Calculated properties

formula; space group; system; theory; result; experiment
cubic PdCeBa₂O₆; #225; -; r²SCAN; calculated E_g 2.04 eV; -
tetragonal Zn₂Rh₄KP₂; #123; -; r²SCAN; "density ρ 6.96 g/cm^3; formation energy ΔE_cp relative to the most competing phases 45 meV per atom; E_coh 4.22 eV per atom; total density of states (TDOS) at E_F 0.34 per eV per atom"; -
cubic cesium tantalate; -; -; r2SCANh; cell volume per atom 13.8 A^3/atom; -
rhombohedral barium hexafluorozirconate; #148; -; HSE06; calculated E_g 8.96 eV; -
rhombohedral CrFe₃O₆; #155; -; r2SCAN+U; formation energy ΔE_cp relative to the most competing phases 10 meV per atom; -
monoclinic AlBaBO₄; #8; -; r²SCAN; E_f -3.09 eV per atom; -
MgFe2P2; I4/mmm; -; r²SCAN; "shear modulus μ 86.3 GPa; modulus of elasticity 204 GPa"; -
CaCuBi; P63/mmc; -; r²SCAN; E_f -0.57 eV per atom; -
monoclinic Fe₄GeAs₃; #6; -; r²SCAN; "density ρ 7.69 g/cm^3; E_coh 3.94 eV per atom"; -
orthorhombic PdCs₂As₂; #63; -; an optimally tuned hybrid with spin-orbit coupling; calculated E_g 1.65 eV; -
Fe3CoAs; R3m; -; r²SCAN; "density ρ 8.41 g/cm^3; formation energy ΔE_cp relative to the most competing phases 130 meV per atom; E_coh 4.34 eV per atom; total density of states (TDOS) at E_F 0.52 per eV per atom"; -
Zr3O; R-3c; -; r²SCAN; E_f -1.52 eV per atom; -
monoclinic Tl₂CO₃·H₂O; #8; -; r²SCAN; E_f -1.11 eV per atom; -
monoclinic Fe₂NiLi₂O₅; #15; -; r2SCAN+U; cell volume per atom 8.9 A^3/atom; -
trigonal Cu₃CsS₂; #164; -; r2SCAN+rVV10; cell volume per atom 26.2 A^3/atom; -
hexagonal Be₄MoTiC₄; #194; -; r²SCAN; E_f -0.40 eV per atom; -
orthorhombic lithium dihydrogen phosphate; #43; -; r²SCAN; "density ρ 2.37 g/cm^3; formation energy ΔE_cp relative to the most competing phases 67 meV per atom; E_coh 4.51 eV per atom"; LiH2PO4 (Pna21): density = 2.03 g/cm³
hexagonal AlNbTi; #194; -; r²SCAN; E_f -0.38 eV per atom; -
Li5CSe2; C2/m; -; PBEsol; net magnetic moment μ 0.00 Bohr magnetons per atom; -
triclinic FeNa₄O₅; #2; -; r2SCAN+U; cell volume per atom 11.5 A^3/atom; -
orthorhombic CoWHf; #74; nonmagnetic calculation; r²SCAN; E_f -0.07 eV per atom; -
tetragonal PtKSi₃; #107; -; r²SCAN; cell volume per atom 18.6 A^3/atom; -
monoclinic Fe₆Na₃O₁₀; #8; -; r2SCAN+U; calculated E_g 0.00 eV; -
rhombohedral Sn₄Ni₅Zr₄; #160; -; PBE; net magnetic moment μ 0.00 Bohr magnetons per atom; -